Simulation summary

Compound; Space group; System; Theory; Result
MoNiTi2; Fm-3m; neutral Ni monovacancy, 32-atom cell, from the pure elements; MACE-MPA-0 (machine-learned potential); formation energy E_f 2.74 eV
Fe2Pd3Pt3; Fmm2; -; LDA; "D(E) averaged from about 0.4 eV below to about 0.4 eV above EF 1.011 states/eV per atom; spin polarization around the Fermi energy -16.49 %; largest local magnetic moment (spin contribution) 3.131 μB"
Na4OBr2; I4/mmm; P substituting for O, 1 in 5; PBE; "calculated largest energy gap near the Fermi level 1.386 eV; calculated energy separation between the highest filled and lowest empty states 0.000 eV"
InGaO3; R32; -; PBE; "polycrystalline shear modulus in the Voigt-Reuss-Hill approximation 68.66 GPa; modulus of elasticity (Hill average) 181.8 GPa; elastic constant C11 295.6 GPa; elastic constant C12 150.1 GPa; elastic constant C13 106.3 GPa; elastic constant C33 245.1 GPa"